DFT results

compound & system & method & remark & result \\
\hline
an O vacancy with added N near the interface of amorphous Al2O3 on amorphous InGa3Zn2O8 & 0.8 Å into the amorphous InGa3Zn2O8 from interface 2 & DFT-HSE06 & one site in one model; the glass itself may hold the carrier; this method missed its lab check & +1/-1 CTL referenced to the VBM of amorphous InGa$_3$Zn$_2$O$_8$ 2.36 eV \\
defect complex of N_O and H near the interface of amorphous HfO$_2$ on amorphous InGa$_3$Zn$_2$O$_8$ & 6.4 Å from interface 1 on the amorphous InGa$_3$Zn$_2$O$_8$ side & DFT-HSE06 & one site in one model; the passivant doesn't stay bonded at the defect; includes a wider rearrangement of the stack; its depth differs with its charge; this method missed its lab check & +2/0 CTL referenced to the VBM of amorphous InGa$_3$Zn$_2$O$_8$ 1.21 eV \\